First-principles data

* ErMo$_{2}$Al$_{4}$C [I4/mmm]: r²SCAN atomic volume 16 Å³ per atom
* Cs$_{2}$Sn$_{3}$Se$_{7}$ [C2]: r²SCAN+rVV10 crystal density 4.80 g cm⁻³, decomposition energy (negative if stable) 58 meV atom⁻¹, cohesive energy (E$_{coh}$) 3.30 eV per atom; vs expt.: Cs2Sn3Se7 (monoclinic, C2/c): density 3.6 g/cm³ (single crystal, X-ray density)
* K$_{2}$HfI$_{6}$ [P$\bar{3}$m1]: r²SCAN net magnetic moment μ 0.0 μB per atom
* Co$_{2}$Ag$_{15}$O$_{3}$ [P$\bar{3}$m1]: r²SCAN atomic volume 15 Å³ per atom
* half-Heusler lanthanum platinum bismuthide: r²SCAN atomic volume 28 Å³ per atom
* Ni$_{2}$Mn$_{3}$V$_{3}$O$_{12}$ [P1]: HSE06 HSE06 band gap 0.73 eV
* Nb9C8S2 [P-3m1]: PBE net magnetic moment μ 0.0 μB per atom
* Na$_{2}$CrBr$_{4}$ [C2/m]: r²SCAN+rVV10 maximum local magnetic moment 3.56 μB, magnetisation μ$_{0M}$ 0.00 T, energy advantage of parallel spin alignment over the best alternative arrangement -6 meV per magnetic atom
* Ga$_{2}$SnSe$_{3}$ [P3m1]: r²SCAN+rVV10 enthalpy of formation -0.6 eV per atom
* LiV$_{2}$F$_{6}$ [P$\bar{3}$1c], element: V: r²SCAN+U+V average linear-response Hubbard U (r2SCAN) 5.49 eV, r2SCAN linear-response inter-site V averaged over the ligands 1.24 eV
* TiMnCu$_{2}$Sn$_{2}$ [P3m1]: r²SCAN enthalpy of formation -0.1 eV per atom
* BaPtGe2P [I4mm]: r²SCAN enthalpy of formation -0.7 eV per atom